Simulation summary

Crystal; Symmetry; Case; Theory; Remark; Result
ordered Mg0.5Zn0.5O; C2/m; +3% (001) biaxial strain, out-of-plane dimension fixed; DFT-r2SCAN; -; "hole mass (harmonic mean over directions) 1.074 m_e; energy relative to the unstrained cell 21.28 meV/atom; mean in-plane stress, positive in tension 11.43 GPa"
Ca2ZrTiO6; P4/mmm; -; DFT-PBEsol; doubtful; mean electron effective mass 0.65 electron masses